Simulation summary

[DFT-LDA] C4H2N4S4 [C2/c], under 4.5 GPa (remark: doubtful): average electron effective mass = 1.73 m_0
[HSE06 hybrid DFT] La2Zr2O7 pyrochlore, (001) plane strained biaxially by -1%: average electron effective mass = 0.86 m_0
[HSE06+D3] Sc2H2ClBr3 [P3m1]: average electron effective mass = 1.52 m_0
[vdW-DF] Cs3NbO4 [Imm2]: average electron effective mass = 0.53 m_0
[GLLB-SC] rock-salt BaO [Fm-3m], +1.5% shear, axes [001] and [110] (remark: doubtful): average electron effective mass = 0.53 m_0; vs experiment: unstrained BaO (phase not stated): electron mass = 0.59 m_e (600 K, Hall mobility)
[DFT (PBEsol)] CsAgS3 [C2/c], -1% biaxial strain in the (001) plane: average electron effective mass = 0.40 m_0
[r2SCAN meta-GGA] NaAuO2 (sodium gold oxide) [Cmcm]: average electron effective mass = 0.77 m_0
[DFT-LDA] C8H12S4 [P-1] (remark: doubtful): average electron effective mass = 2.68 m_0
[rVV10] C9H14F6N2O4 [P21] (remark: doubtful): average electron effective mass = 8.45 m_0
[rVV10] C6H18Cr2N12 [R-3] (remark: doubtful): average electron effective mass = 5.02 m_0
[r2SCAN+D3(BJ)] C5H3IN2O2 [P1], at 4 GPa (remark: doubtful): average electron effective mass = 2.26 m_0
[rev-vdW-DF2] Au2N4TeSe [P-1], P-1 site ordering, fraction of unlike pairs = 100% (remark: doubtful): average electron effective mass = 0.82 m_0
[r2SCAN meta-GGA] MgSnSb2O8 [C2/m]: average electron effective mass = 0.32 m_0
[SG4] Cu2ZnGa2S5 [Cm]: average electron effective mass = 0.14 m_0
[r2SCAN meta-GGA] Mg3SnSi2O8 [C2/m], (100) plane strained biaxially by -1%: average electron effective mass = 2.03 m_0
[DFT (PBEsol)] ordered In0.5Sc0.5N [Pmc21], same cell size and shape as InGaN2: average electron effective mass = 0.39 m_0
[rVV10] C9Fe3O9Te2 [P-1], under 1 GPa (remark: doubtful): average electron effective mass = 3.84 m_0
[GLLB-SC] Ga2Si2O7 [C2/m] (remark: doubtful: the differences between the cells may be largely numerical noise or rounding): average electron effective mass = 0.43 m_0
[SCAN] Li2Ta2SeTe3 [P3m1]: average electron effective mass = 0.44 m_0
[DFT-LDA] PoBiBr [P3m1], uniaxial strain ∥ [11-20]: +2%: average electron effective mass = 0.12 m_0
[TASK] 3R-WS2, +1.5% shear, axes [1-100] and [11-20] (remark: doubtful): average electron effective mass = 0.44 m_0
[DFT-LDA] BeCdHgTe3 (beryllium cadmium mercury telluride) [Cm]: average electron effective mass = 0.06 m_0
[TASK] In3AlGa2P3Sb3 [P31m]: average electron effective mass = 0.13 m_0
[r2SCAN meta-GGA] KMg4Sb3 (potassium magnesium antimonide) [R-3m]: average electron effective mass = 0.30 m_0
[r2SCAN meta-GGA] SrCF [C2/m], (001) plane strained biaxially by -3%: average electron effective mass = 0.86 m_0
[TASK] ZnAlGaSe2Te2 [C2]: average electron effective mass = 0.40 m_0
[r2SCAN meta-GGA] Ca2AlTaO6 (calcium aluminum tantalum oxide) [Fm-3m], same cell size and shape as Sr2AlTaO6: average electron effective mass = 0.85 m_0
[vdW-DF2] Mg2CdSn3O6 (magnesium cadmium tin oxide) [Cm]: average electron effective mass = 0.36 m_0
[r2SCAN meta-GGA] SrTiN2O8 [C2/c], (100) plane strained biaxially by -3.6% (remark: doubtful): average electron effective mass = 3.52 m_0
[HSE06+D3] C8H6Se2 [P21/c] (remark: doubtful: two programs disagree under rVV10): average electron effective mass = 2.28 m_0
[HSE06 hybrid DFT] SrTa2O6 [C2/m], +1% biaxial strain in the (100) plane: average electron effective mass = 1.10 m_0
[DFT-LDA] Ga5Al3Se7S [P3m1], under 0.5 GPa: average electron effective mass = 0.21 m_0